Calculated properties

Formula  Symmetry  System  Theory  Remark  Result  lab value
ThCu2As2  Pnma  -  r²SCAN  -  bulk modulus 111 GPa  -
alpha-iron sesquioxide(101̄7)  R3̄c, no. 167  -  r2SCAN+U+rVV10  -  surface energy 1.76 J/m2  Fe2O3 (R-3c): mean surface energy = 1.357 J/m²
VMnFe4Si2  P4/mmm  -  r²SCAN  -  bulk modulus 179 GPa  -
tetragonal Hf₃Ir₅B₂  P4/mbm, no. 127  -  r2SCAN+rVV10  -  elongation of the equilibrium shape 1; flatness of the equilibrium shape 1.1; share of the equilibrium shape on its main form of face 51 %; mean surface energy of the equilibrium shape 2.564 J/m²; formation energy of a 5 nm particle -0.601 eV per atom; sphericity of the equilibrium shape 0.95  -
trigonal RaIr₂O₆  P3̄1m, no. 162  -  r²SCAN  -  volume 15.7 Å³/atom  -
NaV3O8  P21/m  -  a fit to the RPA's screening (on r2SCAN's bands)  -  inverse range of the screening 1.30 Å⁻¹  -
SrGaP  Pnma  -  r²SCAN  -  shear modulus 16 GPa; Young's modulus 42 GPa  -
chalcopyrite MgSiAs2  I-42d  -  r²SCAN  -  binding energy of a hydrogen-like donor 42.2 meV; orbital radius of a hydrogen-like donor 15.7 Å; static permittivity that screens a point charge 10.9  -
anti-Th3P4-type Nd₄Sb₃  -  -  r2SCAN+rVV10  4f moments left out  net moment 0.00 μB/atom  -
Sc2O3  R-3c  interstitial Be  r²SCAN  -  volume that one added Be atom takes up 9.2 Å³; change of the cell's net moment with one Be atom added 0.00 μB  -
rhombohedral HgInAsSe  R3m, no. 160  -  r²SCAN  -  shear modulus 21 GPa; Young's modulus 56 GPa  -
cubic Hf₃ZrN₃  I4̄3m, no. 217  neutral V_N, N-rich  r²SCAN  -  defect formation energy 3.67 eV  -
orthorhombic ThRu₂B₂(111)  Fddd, no. 70  -  r²SCAN  on (111), O next to Th, H to Ru and Th  barrier to splitting adsorbed H2O in r2SCAN 0.26 eV; transition-state energy for splitting H2O in r2SCAN -0.863 eV  -
orthorhombic HfTiGe₄(102)  Amm2, no. 38  -  BEEF-vdW, on RPBE's structures  -  adsorption energy of H by BEEF-vdW -0.03 eV  -
ε-tungsten hemicarbide  -  single gallium impurity atom  r²SCAN  -  heat of solution of Ga 1.63 eV; heat of solution of Ga at saturation 1.74 eV; change of volume by one atom of Ga 0.1 Å³  -
tetragonal LaInO(102)  P4/nmm, no. 129  -  r²SCAN  on (102), next to In and La  barrier to splitting adsorbed H2 in r2SCAN 0.38 eV; barrier to splitting gaseous H2 in r2SCAN 0.298 eV; transition-state energy for splitting H2 in r2SCAN 0.30 eV  -
Au3Sb  Pmmn  (012) surface  r²SCAN  -  work function 4.78 eV  -
monoclinic Sn₃GeO₅  Cc, no. 9  no spin  r2SCANh  -  volume 16.8 Å³/atom  -
orthorhombic Ca₂MgZn  Cmcm, no. 63  -  r²SCAN  -  density 2.53 g/cm³; energy above competing phases 11 meV/atom; cohesive energy 2.01 eV/atom; states at Fermi level 0.71 per eV per atom  -
hexagonal scandium(III) fluoride  P6/mmm, no. 191  -  r2SCAN+rVV10, for its lowest face  -  surface energy 0.39 J/m²; ionisation energy of the face 10.47 eV  -
Ac(CN2)Cl  P21/m  -  r2SCAN+rVV10  -  computed band gap 4.27 eV  -
monoclinic In₃₁MoTe₁₆Se₃₂(110)  Cm, no. 8  -  r2SCAN+rVV10  may be polar  surface energy 0.47 J/m2  -
tetragonal ZnIn₂GeN₄  I4̄2m, no. 121  -  r2SCAN (on a learned potential's structures, which DFT didn't relax again where its forces were small, with any size correction from that potential's own relaxations)  -  migration barrier for interstitial Cu along the easiest path 1.303 eV  -
rhombohedral Pt₃B₂(0001)  R3̄c, no. 167  -  r²SCAN  -  surface energy 1.56 J/m2  -
orthorhombic Sc₆Pt₅Ag  Immm, no. 71  -  r²SCAN  -  density 10.40 g/cm³; energy above competing phases 9 meV/atom; cohesive energy 5.77 eV/atom; states at Fermi level 0.64 per eV per atom  -
Bi4Te3Se3  Cm  -  optB86b-vdW  -  energy of formation -0.32 eV/atom  -
Ca3Pt2Bi3  Cmcm  -  r2SCAN+rVV10  -  density 9.16 g/cm³; energy above competing phases 36 meV/atom; cohesive energy 4.14 eV/atom; states at Fermi level 0.30 per eV per atom  -
orthorhombic dysprosium sesquiselenide(301)  Pnma, no. 62  -  r2SCAN+rVV10  -  surface energy 0.87 J/m2  -
monoclinic Ag₈In₈NTe₁₅  C2, no. 5  -  HSEsol  -  density 6.19 g/cm³; energy above competing phases 88 meV/atom  -
tetragonal Nb₇Ga₂₄Sb(001)  P4/mmm, no. 123  -  r²SCAN  -  surface energy 1.01 J/m2  -
tetragonal Ca₂AuGa₇  P4mm, no. 99  -  r²SCAN  -  energy of formation -0.50 eV/atom  -
Ac2SnTe  I41/amd  -  r2SCAN+rVV10  -  shear modulus 28 GPa; Young's modulus 71 GPa  -